{"compound": "BN", "space_group": "Fmm2, orthorhombic", "system": "+2.4% uniaxial strain along [100]", "method": "GFN1-xTB (tight binding)", "remark": "doubtful", "directionally averaged hole effective mass (harmonic mean) [m_e]": 1.396}